With PET-MAD-S 1.6 (machine-learned potential), we obtain for ScPdGaAl₄ in P4/mmm, no. 123 a formation energy of -0.5 eV per atom.
Calculations on TiIrCo₄ in F4̄3m, no. 216 with MACE-MPA-0 (machine-learned potential) yield a lowest optical phonon at the zone centre (negative if imaginary) of 81.64 cm⁻¹.
Calculations on Ti₄C₃N in P4/mmm, no. 123 with HSE12 yield a density of states within about 0.2 eV of the Fermi level of 0.172 states/eV per atom.
Calculations on ScCuIn in F4̄3m, no. 216 with hybrid DFT (HSE06) yield a lowest optical phonon at the zone centre (negative if imaginary) of 156.0 cm⁻¹.
Calculations on ZnCdP₄ in Pc, no. 7 (+3% shear, axes [010] and [001]) with r2SCAN+D4 yield a calculated band gap of 1.6 eV.
With DFT (r2SCAN), we obtain for Rb₂H₂S in C2/c, no. 15 a formation energy of -0.7 eV per atom.
Calculations on NiCu₂Sn₄ in C2/m, no. 12 ([001] axis strained uniaxially by +2%) with PET-OMat-S (machine-learned potential) yield a lowest optical phonon at the zone centre (negative if imaginary) of 59.10 cm⁻¹.
With DFT (LDA), we obtain for GaAlPSb in R3m a mean electron effective mass of 0.28 electron masses.
With hybrid DFT (HSE06), we obtain for Ta2HfW3 in Cmmm a calculated band gap of 0.0 eV.
Calculations on Si in Ia-3 (+5.4% shear strain between [001] and [110]) with HSE12s yield an energy relative to the unstrained cell of 12.62 meV/atom and a shear stress of 4.147 GPa.
Calculations on CsNaY₂Se₄ in P6̄m2, no. 187 with DFT (PBEsol) yield a lowest optical phonon at the zone centre (negative if imaginary) of 32.02 cm⁻¹, a mean electronic relative permittivity of 6.040, a mean lattice thermal conductivity at 300 K of 2.175 W/(m K), a lattice thermal conductivity across the c axis at 300 K of 2.919 W/(m K), a lattice thermal conductivity along the c axis at 300 K of 0.687 W/(m K) and a mean lattice thermal conductivity at 300 K with a single isotope of each element of 2.190 W/(m K).
Calculations on LiVN₂ in I4̄2d, no. 122 with DFT (LDA) yield a mean electronic relative permittivity of 9.667, a long-wavelength refractive index (mean over directions) of 3.109 and a birefringence (extraordinary less ordinary index) of 0.484.
With DFT (PBEsol), we obtain for HfSnS₂Se₂ in Imm2, no. 44 a bulk modulus of 36 GPa.
With r2SCAN+rVV10, we obtain for Sr₃Bi₂Se₆ in R3̄m, no. 166 a lattice constant a of 4.297 Å, a lattice constant c of 61.42 Å, a density of 5.856 g/cm³ and a mean distance to the nearest neighbour of 3.010 Å.
With DFT (LDA), we obtain for AgBGeO₄ in I4̄, no. 82 (remark: doubtful: it includes the strain energy of another functional's geometry) a formation energy of -1.8 eV per atom.
Calculations on Mg2TiGeO6 in C2/m with SevenNet-l3i5 (machine-learned potential) (remark: without LO-TO splitting) yield a highest zone-center phonon frequency of 680 cm⁻¹.